- otherwise hydrogen-covered GaN(0001) surface, reaction C2H5* + H* → C2H6(g) (recombinative desorption) at two neighbouring top atoms (Ga-C2H5 and Ga-H), 3/4 ML H, 1.05 nm² supercell: r²SCAN+rVV10 (remark: this method missed its lab check on barriers) activation energy barrier (E_a) 2.48 eV, backward barrier from the adsorbed products 0.52 eV
- methylated a-SiO2 representing SiOCH, with surface densities of 2.8 nm⁻² for Si-CH3 and 1.4 nm⁻² for OH, reaction O-H* + Mo(MeCp)(CO)2(NO) → O-Mo(CO)2(NO)* + MeCpH (Mo(MeCp)(CO)2(NO) = dicarbonyl(methylcyclopentadienyl)(nitrosyl)molybdenum), simulation cell cross-section 1.45 nm²: ωB97M-V//r²SCAN+rVV10 (remark: r2SCAN+rVV10 missed its lab check on barriers; one patch of a glass that a learned potential made; the slab may have a lower form) reaction barrier from the adsorbed state 1.68 eV, TS energy relative to separated reactants 0.75 eV
- chlorine-passivated silicon (001) surface with 2×1 periodicity, reaction SiH3(g) + Cl* → SiH3Cl(g) (abstraction by a radical) at a surface Ge atom next to Ge, periodic surface cell, 2.36 nm²: HSE06-D3(BJ)//r²SCAN+rVV10 with a CCSD(T) cluster correction (remark: r2SCAN+rVV10 missed its lab check on barriers; a barrierless path may exist) energy barrier measured from the adsorbed state 0.03 eV, transition state energy with respect to the isolated reactants -0.11 eV, backward barrier from the adsorbed products 1.27 eV, overall kinetic barrier for reaction and desorption (largest cumulative climb between any state and a later one) 0.30 eV
- Si(100)-(2×1):F with one F on each dimer atom, etch step (*Ge)SiF3 + HF(g) → *GeH + SiF4(g) (HF breaking the last Si-Ge back bond; once the site has reacted with 2 F2; Ge in place of two of the site's Si neighbours), 1.18 nm^2 surface supercell: RPBE//r²SCAN+rVV10 (remark: r2SCAN+rVV10 missed its lab check on barriers; a barrierless path may exist; a higher saddle may lie on the way; a lower path may exist; other bonds change too; the saddle covers only a later part of the step) forward activation energy, relative to the initial state (IS) 1.79 eV, TS energy relative to separated reactants 0.61 eV
- amorphous HfO2 with 6.7 OH per nm², reaction SiMe2(nBu)(NMe2) → SiMe2(nBu)* + NMe2* (SiMe2(nBu)(NMe2) = butyl(dimethylamino)dimethylsilane), 1.19 nm² cell: HSE06-D3(BJ)//r²SCAN+rVV10 (remark: r2SCAN+rVV10 missed its lab check on barriers; a lower path may exist; crowded by its periodic images; one patch of a glass that a learned potential made) reaction barrier from the adsorbed state 1.76 eV
- otherwise Cl-covered Ge(001) with a (2×1) reconstruction, reaction AsH3(g) → AsH2* + H* (dissociative adsorption) at the two atoms of one dimer (bare Ge and bare Ge), periodic surface cell, 2.56 nm²: RPBE//r²SCAN+rVV10 (remark: r2SCAN+rVV10 missed its lab check on barriers) energy barrier measured from the adsorbed state 0.86 eV, transition state energy with respect to the isolated reactants 0.31 eV, E_a,rev 1.37 eV
- clean W(110), reaction MoCl5 → MoCl4* + Cl* at a full inhibitor layer of 1-hexyne (bound by BuCCH → C6H9* + ½ H2; 5.4 per nm²), less one molecule per cell,, simulation cell cross-section 1.48 nm²: optB88-vdW//r²SCAN+rVV10 (remark: not checked against measurements; an unconfirmed saddle; other bonds change too; the adsorbed precursor is ionized, so this holds only at about one per cell; the inhibitors move aside, over an unknown barrier; the top may be a constrained point on the way into the layer) reaction barrier from the adsorbed state 0.62 eV
- a-Al2O3, reaction Al-O + CH3OH → Al-OCH3 + H-O of one molecule with one Al-O bond, at the bond with the lowest TS energy found: r²SCAN+rVV10 (remark: barely checked against measurements; a learned potential made the glass; probably about 0.2 eV too low, to judge by coupled cluster on molecules; the search is unsure in glasses with a metal; the molecule may have easier ways to react; the attacked bond doesn't fully break; a higher saddle may lie on the way) energy barrier relative to the most stable pre-reaction complex at the bond 0.05 eV
- amorphous Si2N2O with 1.7 NH2, 3.4 OH and 3.4 NH per nm², reaction O-H* + Ru(tmm)(CO)3 → O-Ru(CO)3(tmm·H)* (Ru(tmm)(CO)3 = tricarbonyl(trimethylenemethane)ruthenium), 1.18 nm² cell: ωB97M-V//r²SCAN+rVV10 (remark: r2SCAN+rVV10 missed its lab check on barriers; its edge-sharing tetrahedra may be unusually reactive; one patch of a glass that a learned potential made; the slab has a lower form) reaction barrier from the adsorbed state 1.25 eV, TS energy relative to separated reactants 0.48 eV
- bare Ru(0001), reaction [C2H3O2]* + MoO2Cl2 → Cl* + [C2H3O2]MoO2Cl* at a full inhibitor layer of acetic acid (bound by AcOH → C2H3O2* + ½ H2; 7.6 per nm²), 1.57 nm² cell: r²SCAN+rVV10 (remark: not checked against measurements; a lower path may exist; an unconfirmed saddle; the adsorbed precursor is ionized, so this holds only at about one per cell) reaction barrier from the adsorbed state 1.52 eV
- β-Si3N4(0001) surface with 6.0 NH2 groups and 6.0 NH groups per nm², etch step (*N)2(*NH)Si(OCH3) + H2O(g) → (*N)2Si(OCH3)(OH)···*NH2 (H2O adding across the Si-N back bond (to *NH)), supercell cross-section 1.50 nm²: HSE06-D3(BJ)//r²SCAN+rVV10 with a ωB97M-V cluster correction (remark: r2SCAN+rVV10 missed its lab check on barriers) activation energy E_a with respect to the adsorbed reactant state 2.05 eV, barrier height relative to the separated reactants 1.59 eV, E_a,rev 0.70 eV
- pristine C54-TiSi2(001), reaction Ru(cymene)(chd) → Ru(chd)* + cymene* (Ru(cymene)(chd) = (1,3-cyclohexadiene)(p-cymene)ruthenium), simulation cell cross-section 1.57 nm²: r²SCAN+rVV10 (remark: this method missed its lab check on barriers; a higher saddle may lie on the way; a lower path may exist; other bonds change too; the adsorbed molecule has a nearly broken bond; the saddle covers only part of the step; the saddle may be that of another motion; the slab has a lower form) reaction barrier from the adsorbed state 0.92 eV
- bare Co(0001), reaction SiMe2(NMe2)2 → SiMe2(NMe2)* + NMe2* (SiMe2(NMe2)2 = bis(dimethylamino)dimethylsilane), 0.84 nm² cell: rev-vdW-DF2//r²SCAN+rVV10 (remark: r2SCAN+rVV10 missed its lab check on barriers; crowded by its periodic images) reaction barrier from the adsorbed state 0.86 eV, TS energy relative to separated reactants -0.24 eV
- (110) surface of molybdenum carrying 5.4 Cl per nm² on the terrace, etch step *MoOCl2 + *Cl → MoOCl3(g) (the Mo is an adatom, and takes Cl from the terrace), 1.12 nm^2 surface supercell: RPBE//r²SCAN+rVV10 (remark: not checked against measurements; a structure isn't fully relaxed; the saddle may be that of another motion) activation energy barrier, intermediate as reference 0.60 eV, reverse barrier from an intermediate 0.15 eV